Calculated properties

[PBEsol] half-Heusler TaIrSn: electron effective mass = 0.27 m_e
[r2SCAN] CdHgZnSe₃ [Cm]: electron effective mass = 0.06 m_e
[PBEsol] MgZnSn₂As₄ [Pc] (remark: doubtful: the gap is so narrow that the bands may be inverted): electron effective mass = 0.02 m_e
[r2SCAN+D3(BJ)] Sc₄SnO₈ [C2/m]: electron effective mass = 0.76 m_e
[PBEsol] Mg6HfO8 [Fm-3m]: electron effective mass = 0.35 m_e
[r2SCAN] Ag₃VSSe₃ [R3m] (remark: doubtful): electron effective mass = 3.80 m_e
[r2SCAN] Mg₂GeO₄ [I4̄2d]: electron effective mass = 0.37 m_e
[HSE06] Na2LiIrBr6 [P-3m1]: electron effective mass = 0.90 m_e
[PBEsol] RbNaTeCl₆ [P312]: electron effective mass = 1.66 m_e
[PBEsol+D3(BJ)] AuNCO [Cmcm]: electron effective mass = 0.78 m_e
[LDA] CuSc2AsS2 [I-4m2]: electron effective mass = 1.06 m_e
[mBJ] PbPtWO₆ [P312]: electron effective mass = 1.48 m_e
[mTASK] Ga₅P₂As₂Sb [Imm2] (remark: doubtful): electron effective mass = 0.10 m_e
[HSE06] Sr2AgAuO4 [C2/m]: electron effective mass = 1.00 m_e
[r2SCAN+D3(BJ)] Ga₄GeSb₂Te [I4̄2m] (remark: doubtful): electron effective mass = 0.04 m_e
[PBEsol] La₄Te₃SeS₃ [C2]: electron effective mass = 0.48 m_e
[SOGGA11] Ca₃PtO₄ [I4/mmm]: electron effective mass = 0.83 m_e
[PBEsol] B₆P [R3̄m], at 10 GPa: electron effective mass = 0.37 m_e
[PBEsol] CsKCa₂Sb₂ [P4mm]: electron effective mass = 0.60 m_e
[MS2] SrCoO6Br [P312]: electron effective mass = 1.17 m_e
[vdW-DF-cx] CdHgZn₂Te₄ [P4̄2m]: electron effective mass = 0.04 m_e
[PBEsol] AgMnAlTe₃ [Cm] (remark: not the ground state; doubtful: the gap is so narrow that the bands may be inverted): electron effective mass = 0.53 m_e
[LDA] LuGa₂AlO₆ [R3̄]: electron effective mass = 0.35 m_e
[PBEsol] Li₂B₂ZrO₆ [R3̄m]: electron effective mass = 0.77 m_e
[mBEEF] Ba₄ClF₇ [Pm]: electron effective mass = 0.56 m_e
[r2SCAN+D3(BJ)-ATM] ordered Sr₀.₇₅Ca₀.₂₅O [Cmmm] (remark: doubtful): electron effective mass = 0.54 m_e
[HLE17] CuHg₂AlTe₄ [I4̄2m]: electron effective mass = 0.07 m_e
[SG4] RbAlTe2 [I4/mcm]: electron effective mass = 0.34 m_e
[HSE06] RbBeSb [P-6m2]: electron effective mass = 0.45 m_e
[r2SCAN] KMgPCl₆ [P312]: electron effective mass = 1.69 m_e
[r2SCAN+rVV10] Rb₃Bi₃Te₂SSe₃ [Cm]: electron effective mass = 0.20 m_e
[LDA+U] PtNi₃O₆ [R3]: electron effective mass = 2.32 m_e